Simulation summary

Hf1 S1 Se7 Zr3 (C2) / PET-OMAD-S (machine-learned potential) / GH: 34.24 GPa / Hill Young's modulus EH: 83.11 GPa / largest normal-mode wavenumber at the simulation cell's Brillouin-zone center: 313.9 1/cm / excess enthalpy over a mechanical mixture of C222 HfZr₃S₈ and C222 HfZr₃Se₈: 1.120 meV/atom / Poisson's ratio (Voigt–Reuss–Hill average): 0.214 / longitudinal sound velocity vl (polycrystalline): 4.023 km/s
Al1 As2 In3 Sb2 (Cmm2) / PBEsol (remark: doubtful) / GH: 22.83 GPa / Hill Young's modulus EH: 59.50 GPa / Poisson's ratio (Voigt–Reuss–Hill average): 0.303 / HV (empirical estimate): 3.448 GPa / longitudinal sound velocity vl (polycrystalline): 3.901 km/s / transverse elastic wave velocity in the polycrystal: 2.075 km/s
N4 Nb3 Ta1 (C2) / PET-OMAD-S (machine-learned potential) / GH: 189.6 GPa / Hill Young's modulus EH: 469.9 GPa / largest normal-mode wavenumber at the simulation cell's Brillouin-zone center: 544.3 1/cm / excess enthalpy over a mechanical mixture of I41md NbN and I41md TaN: -4.401 meV/atom / Poisson's ratio (Voigt–Reuss–Hill average): 0.239 / longitudinal sound velocity vl (polycrystalline): 7.426 km/s
Co1 Ir1 Si2 (P2₁) / PBEsol (remark: doubtful) / GH: 93.74 GPa / Hill Young's modulus EH: 251.0 GPa / Poisson's ratio (Voigt–Reuss–Hill average): 0.339 / longitudinal sound velocity vl (polycrystalline): 6.013 km/s / transverse elastic wave velocity in the polycrystal: 2.969 km/s / ΘD (elastic): 433.5 K
As8 Cd3 Zn1 (C222) / PET-OMat-S (machine-learned potential) / GH: 18.36 GPa / Hill Young's modulus EH: 47.01 GPa / largest normal-mode wavenumber at the simulation cell's Brillouin-zone center: 251.6 1/cm / excess enthalpy over a mechanical mixture of I4122 CdAs₂ and I4122 ZnAs₂: 2.180 meV/atom / Poisson's ratio (Voigt–Reuss–Hill average): 0.280 / longitudinal sound velocity vl (polycrystalline): 3.325 km/s
Si5GeSn4 (R3m) / GFN1-xTB (tight binding) / GH: 23.47 GPa / Hill Young's modulus EH: 63.04 GPa / elastic constant C11: 98.79 GPa / elastic constant C12: 49.78 GPa / elastic constant C13: 48.07 GPa / elastic constant C33: 112.4 GPa
O2 Sc2 Se1 (I4/mmm) / PBEsol / GH: 35.69 GPa / Hill Young's modulus EH: 96.24 GPa / Poisson's ratio (Voigt–Reuss–Hill average): 0.348
Al2 Ga9 In1 S9 Se3 (P31m) / MACE-MPA-0+D3(BJ) (machine-learned potential) / GH: 22.58 GPa / Hill Young's modulus EH: 56.27 GPa / largest normal-mode wavenumber at the simulation cell's Brillouin-zone center: 416.9 1/cm / excess enthalpy over a mechanical mixture of P3m1 InGa₃SeS₃ and P3m1 AlGa₃SeS₃: -4.071 meV/atom / Poisson's ratio (Voigt–Reuss–Hill average): 0.246
Ni12 Pd1 Pt2 (C2/m) / EAM (force field) / GH: 66.70 GPa / Hill Young's modulus EH: 177.9 GPa / largest normal-mode wavenumber at the simulation cell's Brillouin-zone center: 300.9 1/cm / excess enthalpy over a mechanical mixture of R3̄m PdNi₄ and R3̄m PtNi₄: 11.16 meV/atom / Poisson's ratio (Voigt–Reuss–Hill average): 0.334 / longitudinal sound velocity vl (polycrystalline): 4.851 km/s
Hf3 N5 Zr2 (Immm) / PET-OMAD-S (machine-learned potential) / GH: 147.6 GPa / Hill Young's modulus EH: 371.7 GPa / Poisson's ratio (Voigt–Reuss–Hill average): 0.259 / longitudinal sound velocity vl (polycrystalline): 6.325 km/s / transverse elastic wave velocity in the polycrystal: 3.607 km/s / ΘD (elastic): 528.3 K
Cu5 Pt1 (P3̄m1) / MACE-MPA-0 (machine-learned potential) / GH: 58.09 GPa / Hill Young's modulus EH: 154.7 GPa / elastic constant C11: 263.1 GPa / elastic constant C12: 117.4 GPa / elastic constant C13: 92.90 GPa / elastic constant C33: 245.4 GPa
Sb4 Se3 Te3 (C2/m) / PET-OMat-S+D3(BJ) (machine-learned potential) / GH: 20.45 GPa / Hill Young's modulus EH: 52.19 GPa / Poisson's ratio (Voigt–Reuss–Hill average): 0.276
Al3Ga2As3Sb2 (R3m) / MACE-MPA-0 (machine-learned potential) / GH: 27.63 GPa / Hill Young's modulus EH: 71.65 GPa / elastic constant C11: 102.4 GPa / elastic constant C12: 40.01 GPa / elastic constant C13: 32.64 GPa / elastic constant C33: 112.8 GPa
O8 Ti3 V1 (Cm) / SevenNet-0 (machine-learned potential) / GH: 49.89 GPa / Hill Young's modulus EH: 135.9 GPa / Poisson's ratio (Voigt–Reuss–Hill average): 0.362 / longitudinal sound velocity vl (polycrystalline): 7.946 km/s / transverse elastic wave velocity in the polycrystal: 3.691 km/s / ΘD (elastic): 537.7 K
Ba1 Cu2 O6 Sr3 (C2) / MACE-MPA-0 (machine-learned potential) / GH: 50.74 GPa / Hill Young's modulus EH: 128.8 GPa / Poisson's ratio (Voigt–Reuss–Hill average): 0.269
TiAlGa2O6 (R3) / MACE-MPA-0 (machine-learned potential) / GH: 76.76 GPa / Hill Young's modulus EH: 203.1 GPa / elastic constant C11: 327.0 GPa / elastic constant C12: 158.5 GPa / elastic constant C13: 124.0 GPa / elastic constant C33: 269.5 GPa
Cd3 Mg1 S2 Te2 (R3m) / PET-OMAD-S (machine-learned potential) / GH: 14.48 GPa / Hill Young's modulus EH: 39.38 GPa / elastic constant C11: 69.62 GPa / elastic constant C12: 36.41 GPa / elastic constant C13: 32.97 GPa / elastic constant C33: 77.15 GPa
Al2 As1 Ga2 P3 (Fmm2) / PBE / GH: 46.62 GPa / Hill Young's modulus EH: 116.0 GPa / excess enthalpy over a mechanical mixture of P4̄m2 GaAlAs₂ and P4̄m2 GaAlP₂: 4.280 meV/atom / Poisson's ratio (Voigt–Reuss–Hill average): 0.244 / HV (empirical estimate): 7.040 GPa / longitudinal sound velocity vl (polycrystalline): 6.289 km/s
Ca6SnPbO2 (Fm-3m) / r²SCAN / GH: 50.49 GPa / Hill Young's modulus EH: 118.0 GPa / Poisson's ratio (Voigt–Reuss–Hill average): 0.169 / longitudinal sound velocity vl (polycrystalline): 5.378 km/s / transverse elastic wave velocity in the polycrystal: 3.396 km/s / ΘD (elastic): 392.9 K
Ge5 N8 Si1 (R3̄m) / SevenNet-0 (machine-learned potential) / GH: 124.5 GPa / Hill Young's modulus EH: 316.5 GPa / largest normal-mode wavenumber at the simulation cell's Brillouin-zone center: 789.7 1/cm / excess enthalpy over a mechanical mixture of Fd3̄m Ge₃N₄ and Fd3̄m Si₃N₄: 9.646 meV/atom
Al1 Ga1 O6 V2 (R3) / SevenNet-0 (machine-learned potential) / GH: 46.07 GPa / Hill Young's modulus EH: 127.9 GPa / largest normal-mode wavenumber at the simulation cell's Brillouin-zone center: 598.7 1/cm / excess enthalpy over a mechanical mixture of R3̄ VAlO₃ and R3̄ VGaO₃: 0.821 meV/atom / Poisson's ratio (Voigt–Reuss–Hill average): 0.389 / longitudinal sound velocity vl (polycrystalline): 7.207 km/s
Al8 Co1 Cu1 Ru2 (P4/mmm) / PET-OMat-S (machine-learned potential) / GH: 69.28 GPa / Hill Young's modulus EH: 172.9 GPa / largest normal-mode wavenumber at the simulation cell's Brillouin-zone center: 444.2 1/cm
Al2 As3 Ga4 P3 (P1) / GFN1-xTB (tight binding) / GH: 31.72 GPa / Hill Young's modulus EH: 80.84 GPa / largest normal-mode wavenumber at the simulation cell's Brillouin-zone center: 386.3 1/cm / Poisson's ratio (Voigt–Reuss–Hill average): 0.274 / HV (empirical estimate): 4.790 GPa / longitudinal sound velocity vl (polycrystalline): 5.055 km/s
In1 N5 Sc2 Y2 (C2/m) / PET-MAD-S 1.6+D3(BJ) (machine-learned potential) / GH: 119.4 GPa / Hill Young's modulus EH: 289.4 GPa / Poisson's ratio (Voigt–Reuss–Hill average): 0.212 / longitudinal sound velocity vl (polycrystalline): 7.466 km/s / transverse elastic wave velocity in the polycrystal: 4.515 km/s / ΘD (elastic): 634.8 K
Hf1 N2 Ti1 (Pmmn) / PET-OMAD-S (machine-learned potential) / GH: 151.9 GPa / Hill Young's modulus EH: 381.9 GPa / Poisson's ratio (Voigt–Reuss–Hill average): 0.257 / longitudinal sound velocity vl (polycrystalline): 6.770 km/s / transverse elastic wave velocity in the polycrystal: 3.871 km/s / ΘD (elastic): 586.3 K
C1 Hf4 N4 Zr1 (R3m) / MACE-MPA-0 (machine-learned potential) / GH: 150.0 GPa / Hill Young's modulus EH: 379.6 GPa / elastic constant C11: 467.2 GPa / elastic constant C12: 167.0 GPa / elastic constant C13: 179.8 GPa / elastic constant C33: 435.1 GPa
Ge1 Ni2 Si1 (P2₁/m) / MACE-MPA-0 (machine-learned potential) / GH: 65.96 GPa / Hill Young's modulus EH: 172.5 GPa / Poisson's ratio (Voigt–Reuss–Hill average): 0.308 / longitudinal sound velocity vl (polycrystalline): 5.817 km/s / transverse elastic wave velocity in the polycrystal: 3.065 km/s / ΘD (elastic): 435.1 K
rock-salt InN (Fm-3m) / PET-OMAD-S (machine-learned potential) / GH: 99.70 GPa / Hill Young's modulus EH: 250.7 GPa / elastic constant C11: 270.5 GPa / elastic constant C12: 122.7 GPa / elastic constant C44: 121.8 GPa / Poisson's ratio (Voigt–Reuss–Hill average): 0.257
Ag1 Au3 Cs4 O4 (Fmm2) / r2SCAN+rVV10 / GH: 10.85 GPa / Hill Young's modulus EH: 28.94 GPa / largest normal-mode wavenumber at the simulation cell's Brillouin-zone center: 545.9 1/cm / excess enthalpy over a mechanical mixture of I4/mmm CsAuO and I4/mmm CsAgO: -4.952 meV/atom / Poisson's ratio (Voigt–Reuss–Hill average): 0.333 / longitudinal sound velocity vl (polycrystalline): 2.511 km/s
InGa4As4Sb (R3m) / PBEsol / GH: 33.75 GPa / Hill Young's modulus EH: 85.50 GPa / elastic constant C11: 109.7 GPa / elastic constant C12: 39.78 GPa / elastic constant C13: 32.02 GPa / elastic constant C33: 123.2 GPa
Mg6 S4 Se1 Te1 (P3) / PET-MAD-S 1.6 (machine-learned potential) / GH: 18.53 GPa / Hill Young's modulus EH: 49.61 GPa / largest normal-mode wavenumber at the simulation cell's Brillouin-zone center: 352.8 1/cm / excess enthalpy over a mechanical mixture of P31m Mg₃S₂Se and P31m Mg₃S₂Te: -0.493 meV/atom
Zn2SeS (P-4m2) / PBEsol / GH: 30.91 GPa / Hill Young's modulus EH: 81.05 GPa / elastic constant C11: 121.9 GPa / elastic constant C12: 34.22 GPa / elastic constant C13: 58.60 GPa / elastic constant C33: 97.52 GPa